First-principles data

According to HSE06, CsInIBr [Pm] has a calculated E$_{gap}$ of 2.3 eV.